r²SCAN+rVV10 gives Laves phase CsBi2 an electronic density of states N(E_F) with SO coupling of 0.46 per eV per atom. DFT (r2SCAN) predicts that MnPd2Pt5 (I4/mmm) has an electronic density of states N(E_F) with SO coupling of 0.90 per eV per atom. DFT (r2SCAN) gives CrNiPt (Imm2) an electronic density of states N(E_F) with SO coupling of 0.90 per eV per atom and an E_coh with spin-orbit coupling of 4.61 eV/atom. DFT (r2SCAN) predicts that monoclinic Sc2Hf3TiN6 (C2/m) has an electronic density of states N(E_F) with SO coupling of 0.27 per eV per atom and an E_coh with spin-orbit coupling of 6.98 eV/atom. DFT (r2SCAN) gives cubic BaSrSn4 (F-43m) an electronic density of states N(E_F) with SO coupling of 0.07 per eV per atom. DFT (r2SCAN) gives L12 triuranium silicide an electronic density of states N(E_F) with SO coupling of 1.93 per eV per atom. DFT (r2SCAN) predicts that monoclinic Pt3Cu4Au2 (C2/m) has an electronic density of states N(E_F) with SO coupling of 0.38 per eV per atom. DFT (r2SCAN) gives tetragonal HfTiGe2Sb2 (P4mm) an electronic density of states N(E_F) with SO coupling of 0.37 per eV per atom. DFT (r2SCAN) gives tetragonal Ca2Ir4ZnGe3 (P-4m2) an electronic density of states N(E_F) with SO coupling of 0.35 per eV per atom. DFT (r2SCAN) predicts that tetragonal Ta4Mo3Cr (P4/mmm) has an electronic density of states N(E_F) with SO coupling of 0.69 per eV per atom. DFT (r2SCAN) gives orthorhombic Ag5Au6Al (Cmmm) an electronic density of states N(E_F) with SO coupling of 0.29 per eV per atom. DFT (r2SCAN) gives triclinic NaSr2OsO6 (P-1) an electronic density of states N(E_F) with SO coupling of 0.35 per eV per atom. DFT (r2SCAN) predicts that ZrTiIr2 (Cmcm) has an electronic density of states N(E_F) with SO coupling of 0.34 per eV per atom and an E_coh with spin-orbit coupling of 6.75 eV/atom. DFT (r2SCAN) gives monoclinic Hf4Ni2AsP (Pm) an electronic density of states N(E_F) with SO coupling of 0.52 per eV per atom. DFT (r2SCAN) predicts that tetragonal Ti3Ir2Ga (P4/mmm) has an electronic density of states N(E_F) with SO coupling of 0.62 per eV per atom. DFT (r2SCAN) predicts that monoclinic Mn2Pd2Au3 (C2/m) has an electronic density of states N(E_F) with SO coupling of 0.28 per eV per atom. r²SCAN+rVV10 predicts that monoclinic Ca3Sc2Bi4 (C2/m) has an electronic density of states N(E_F) with SO coupling of 0.13 per eV per atom. DFT (r2SCAN) predicts that Ca2Pt3Si (R-3m) has an electronic density of states N(E_F) with SO coupling of 0.48 per eV per atom and an E_coh with spin-orbit coupling of 5.08 eV/atom. DFT (r2SCAN) gives Ti3IrCu2 (Cmmm) an electronic density of states N(E_F) with SO coupling of 0.75 per eV per atom and an E_coh with spin-orbit coupling of 5.09 eV/atom. DFT (r2SCAN) gives hexagonal Sc2Ir3Al (P63/mmc) an electronic density of states N(E_F) with SO coupling of 0.43 per eV per atom and an E_coh with spin-orbit coupling of 6.14 eV/atom. DFT (r2SCAN) gives tetragonal Ca2Ir4Ge3Sb (P-4m2) an electronic density of states N(E_F) with SO coupling of 0.46 per eV per atom. DFT (r2SCAN) predicts that BaNi2Sb2 (P21/m) has an electronic density of states N(E_F) with SO coupling of 0.66 per eV per atom. DFT (r2SCAN) gives orthorhombic Pd6Au5Sn (Immm) an electronic density of states N(E_F) with SO coupling of 0.26 per eV per atom. r²SCAN+rVV10 gives Ba5Au2N2 (C2/m) an electronic density of states N(E_F) with SO coupling of 0.29 per eV per atom. DFT (r2SCAN) gives rhombohedral Au2AlBi (R-3m) an electronic density of states N(E_F) with SO coupling of 0.36 per eV per atom. r²SCAN+rVV10 predicts that rhombohedral Bi3S4 (R-3m) has an electronic density of states N(E_F) with SO coupling of 0.35 per eV per atom. DFT (r2SCAN) gives rhombohedral Am2BrF4 (R-3m) an electronic density of states N(E_F) with SO coupling of 1.19 per eV per atom. DFT (r2SCAN) gives rhombohedral Ni2AuSi4 (R-3m) an electronic density of states N(E_F) with SO coupling of 0.20 per eV per atom. DFT (r2SCAN) predicts that triclinic LiHg2CdF8 (P-1) has an electronic density of states N(E_F) with SO coupling of 0.36 per eV per atom. r²SCAN+rVV10 predicts that monoclinic Ag2TeS (Cm) has an electronic density of states N(E_F) with SO coupling of 0.005 per eV per atom. DFT (r2SCAN) gives monoclinic LaY2HfN4 (P2/m) an electronic density of states N(E_F) with SO coupling of 0.16 per eV per atom and an E_coh with spin-orbit coupling of 6.42 eV/atom. DFT (r2SCAN) predicts that monoclinic La6PdAu2C (P21/c) has an electronic density of states N(E_F) with SO coupling of 0.94 per eV per atom.